First-principles data

| compound | space group | system | theory | remark | strain normal to the (0001) plane [%] |
|---|---|---|---|---|---|
| TaV2MoO6 | R3 | -1.6% biaxial strain in the (0001) plane | DFT-r2SCAN | doubtful | 1.913 |
| NaFeAlH6 | P312 | -0.75% biaxial strain in the (0001) plane | DFT-HSE06 | - | 0.407 |
| Sb₄Te₃ | No. 166 | under biaxial strain of -0.75% in the (0001) plane | r2SCAN+D3(BJ) | - | 0.977 |
| intermetallic NiAg₄Al₅ | No. 156 | under biaxial strain of -3% in the (0001) plane | DFT-r2SCAN | - | 2.860 |
| In2Ga2SeTe3 | R3m | -2.4% biaxial strain in the (0001) plane | DFT-r2SCAN | - | 1.972 |
| Zn₃Al₂S₅Se | No. 146 | under biaxial strain of +3% in the (0001) plane | DFT-HSE06 | - | -1.586 |
| PbHg₃SSe₃ | No. 156 | under biaxial strain of -3% in the (0001) plane | DFT-HSE06 | - | 2.582 |
| Ni2PdSn2 | P3m1 | +1% biaxial strain in the (0001) plane | DFT-r2SCAN | - | -0.573 |
| NbCo2 | P63/mmc | -1.6% biaxial strain in the (0001) plane | DFT-PBEsol | - | 1.259 |
| ZnAs₂Te | No. 160 | under biaxial strain of +0.5% in the (0001) plane | HSE06+D3 | - | -0.309 |
| Cr2Se3 | P-31c | +2% biaxial strain in the (0001) plane | DFT-r2SCAN | - | -1.523 |
| TaW₃S₅Te₃ | No. 156 | under biaxial strain of -2.25% in the (0001) plane | r2SCAN+D3(BJ) | - | 0.778 |
| cesium lithium zirconium fluoride CsLiZrF₆ | No. 149 | under biaxial strain of -1.5% in the (0001) plane | DFT-HSE06 | - | 1.163 |
| SiP₂O₇ (silicon pyrophosphate) | No. 176 | under biaxial strain of -1% in the (0001) plane | DFT-PBEsol | - | 0.288 |
| intermetallic BaSrZn₂Sn₂ | No. 164 | under biaxial strain of -0.8% in the (0001) plane | DFT-r2SCAN | - | 0.631 |
| 36H-silicon carbide | - | under biaxial strain of -1.5% in the (0001) plane | DFT-HSE06 | - | 0.311 |